* Sb$_3$InSe$_2$Te$_4$, two-dimensional (2D) nanosheet, ΔL/L$_0$ = +1.5% along the in-plane direction orthogonal to a shortest lattice vector, other dimensions clamped: PBE computed lowest direct bandgap 0.825 eV